Computed values

hexagonal Sc₅Sn₃ intermetallic (space group P6₃/mcm, #193) by revPBE+D3 → E_f -0.76 eV atom⁻¹